{"formula": "LiTlPbCl4", "sg": "P21/m", "xc": "r2SCAN+rVV10", "occupation n_6s per Tl atom": 2.0, "band center ε_6s − E_VBM of occupied Tl states [eV]": -2.80, "occupation n_6p per Tl atom": 0.7, "occupation n_6s per Pb atom": 2.0, "band center ε_6s − E_VBM of occupied Pb states [eV]": -5.84, "occupation n_6p per Pb atom": 1.2}
{"formula": "Pu3Br3F5", "sg": "P-62m", "xc": "r2SCAN+U", "occupation n_2p per F atom": 5.5, "centre of gravity of the occupied F 2p states with respect to the Fermi energy [eV]": -7.53}
{"formula": "BaHgSn2Br8", "sg": "P-1", "xc": "r2SCAN+rVV10", "occupation n_5p per Sn atom": 1.5, "occupation n_4p per Br atom": 5.5, "band center ε_4p − E_VBM of occupied Br states [eV]": -2.08}
{"formula": "Ba3AgO", "sg": "C2/m", "xc": "r2SCAN+rVV10", "occupation n_5p per Ba atom": 5.9, "centre of gravity of the occupied Ba 5p states with respect to the Fermi energy [eV]": -14.28, "occupation n_4d per Ag atom": 9.9, "centre of gravity of the occupied Ag 4d states with respect to the Fermi energy [eV]": -4.77, "occupation n_2p per O atom": 5.3, "centre of gravity of the occupied O 2p states with respect to the Fermi energy [eV]": -3.97}
{"formula": "Na2RuCl6", "sg": "P2_1/c", "xc": "r2SCAN meta-GGA", "occupation n_4d per Ru atom": 6.3, "band center ε_4d − E_VBM of occupied Ru states [eV]": -3.37, "occupation n_3p per Cl atom": 5.4, "band center ε_3p − E_VBM of occupied Cl states [eV]": -2.65}
{"formula": "Li3NpSb2Se6", "sg": "C2/m", "xc": "r2SCAN meta-GGA", "occupation n_4p per Se atom": 4.7, "band center ε_4p − E_VBM of occupied Se states [eV]": -2.77}
{"formula": "EuVO4", "sg": "I41/amd", "xc": "r2SCAN meta-GGA", "occupation n_2p per O atom": 4.8, "band center ε_2p − E_VBM of occupied O states [eV]": -2.18}
{"formula": "Er3Au3Sb4", "sg": "I-43d", "xc": "r2SCAN meta-GGA", "occupation n_5d per Er atom": 2.1, "band center ε_5d − E_VBM of occupied Er states [eV]": -2.70, "occupation n_5d per Au atom": 9.6, "band center ε_5d − E_VBM of occupied Au states [eV]": -5.32, "occupation n_5s per Sb atom": 1.6, "band center ε_5s − E_VBM of occupied Sb states [eV]": -9.27}
{"formula": "Ta2Mn2Ir2GaAl", "sg": "P-4m2", "xc": "r2SCAN meta-GGA", "occupation n_5d per Ta atom": 3.9, "band center ε_5d − E_VBM of occupied Ta states [eV]": -3.66, "occupation n_3d per Mn atom": 6.1, "band center ε_3d − E_VBM of occupied Mn states [eV]": -1.45, "occupation n_5d per Ir atom": 7.9, "band center ε_5d − E_VBM of occupied Ir states [eV]": -4.21}
{"formula": "La6Ni4RuAl3Sn", "sg": "P-6m2", "xc": "r2SCAN meta-GGA", "occupation n_5p per Sn atom": 3.0, "centre of gravity of the occupied Sn 5p states with respect to the Fermi energy [eV]": -1.47}
{"formula": "CrNi3Ir", "sg": "P2_1/m", "xc": "r2SCAN meta-GGA", "occupation n_3d per Cr atom": 5.0, "centre of gravity of the occupied Cr 3d states with respect to the Fermi energy [eV]": -2.35, "occupation n_3d per Ni atom": 8.8, "centre of gravity of the occupied Ni 3d states with respect to the Fermi energy [eV]": -2.16, "occupation n_5d per Ir atom": 8.0, "centre of gravity of the occupied Ir 5d states with respect to the Fermi energy [eV]": -3.77}
{"formula": "TiMnCo2Rh2Al2", "sg": "P-4m2", "xc": "r2SCAN meta-GGA", "occupation n_3d per Ti atom": 2.8, "centre of gravity of the occupied Ti 3d states with respect to the Fermi energy [eV]": -2.67, "occupation n_3d per Mn atom": 5.6, "centre of gravity of the occupied Mn 3d states with respect to the Fermi energy [eV]": -2.54, "occupation n_3d per Co atom": 7.9, "centre of gravity of the occupied Co 3d states with respect to the Fermi energy [eV]": -1.92}
{"formula": "Au2PbBi", "sg": "Amm2", "xc": "r2SCAN meta-GGA", "occupation n_5d per Au atom": 9.7, "centre of gravity of the occupied Au 5d states with respect to the Fermi energy [eV]": -4.61, "occupation n_6s per Pb atom": 1.9, "centre of gravity of the occupied Pb 6s states with respect to the Fermi energy [eV]": -8.23, "occupation n_6p per Pb atom": 2.3, "centre of gravity of the occupied Pb 6p states with respect to the Fermi energy [eV]": -3.27}
{"formula": "ZrTi2Co", "sg": "Pnma", "xc": "r2SCAN meta-GGA", "occupation n_4d per Zr atom": 3.2, "centre of gravity of the occupied Zr 4d states with respect to the Fermi energy [eV]": -1.64, "occupation n_3d per Ti atom": 2.9, "centre of gravity of the occupied Ti 3d states with respect to the Fermi energy [eV]": -1.58, "occupation n_3d per Co atom": 7.9, "centre of gravity of the occupied Co 3d states with respect to the Fermi energy [eV]": -2.03}
{"formula": "CsK2CdH5", "sg": "I4/mcm", "xc": "r2SCAN meta-GGA", "occupation n_1s per H atom": 1.6, "band center ε_1s − E_VBM of occupied H states [eV]": -1.66}
{"formula": "K2AgFeF6", "sg": "Fm-3m", "xc": "r2SCAN+U", "occupation n_2p per F atom": 5.7, "band center ε_2p − E_VBM of occupied F states [eV]": -4.32}
{"formula": "Rb2ZrMo3O12", "sg": "C2/c", "xc": "r2SCAN meta-GGA", "occupation n_2p per O atom": 4.8, "band center ε_2p − E_VBM of occupied O states [eV]": -1.75}
{"formula": "Hf4AuInN2", "sg": "P-6m2", "xc": "r2SCAN meta-GGA", "occupation n_5p per In atom": 2.2, "centre of gravity of the occupied In 5p states with respect to the Fermi energy [eV]": -3.02, "occupation n_2p per N atom": 4.0, "centre of gravity of the occupied N 2p states with respect to the Fermi energy [eV]": -5.77}
{"formula": "Ta5Ga2C3", "sg": "R-3m", "xc": "r2SCAN meta-GGA", "occupation n_2p per C atom": 3.3, "centre of gravity of the occupied C 2p states with respect to the Fermi energy [eV]": -5.24}
{"formula": "Li15Au4", "sg": "I-43d", "xc": "r2SCAN meta-GGA", "occupation n_5d per Au atom": 9.9, "centre of gravity of the occupied Au 5d states with respect to the Fermi energy [eV]": -4.64}
{"formula": "Sc5ZrAs6", "sg": "C2/m", "xc": "r2SCAN meta-GGA", "occupation n_3d per Sc atom": 1.8, "occupation n_4d per Zr atom": 2.9, "occupation n_4s per As atom": 1.6, "centre of gravity of the occupied As 4s states with respect to the Fermi energy [eV]": -11.20, "occupation n_4p per As atom": 4.0, "centre of gravity of the occupied As 4p states with respect to the Fermi energy [eV]": -3.15}
{"formula": "Ba(SCN)Cl", "sg": "P2_1/m", "xc": "r2SCAN meta-GGA", "occupation n_3p per S atom": 4.4, "band center ε_3p − E_VBM of occupied S states [eV]": -1.95, "occupation n_3p per Cl atom": 5.8, "band center ε_3p − E_VBM of occupied Cl states [eV]": -1.82}
{"formula": "KCdSeF", "sg": "P6_3mc", "xc": "r2SCAN+rVV10", "occupation n_3p per K atom": 6.0, "band center ε_3p − E_VBM of occupied K states [eV]": -12.32, "occupation n_4d per Cd atom": 10, "band center ε_4d − E_VBM of occupied Cd states [eV]": -7.49, "occupation n_4p per Se atom": 5.2, "band center ε_4p − E_VBM of occupied Se states [eV]": -1.42}
{"formula": "LaPtAuGa2", "sg": "P4/nmm", "xc": "r2SCAN meta-GGA", "occupation n_5d per Au atom": 9.5, "centre of gravity of the occupied Au 5d states with respect to the Fermi energy [eV]": -5.35, "occupation n_4s per Ga atom": 1.2, "centre of gravity of the occupied Ga 4s states with respect to the Fermi energy [eV]": -6.73, "occupation n_4p per Ga atom": 2.2, "centre of gravity of the occupied Ga 4p states with respect to the Fermi energy [eV]": -3.22}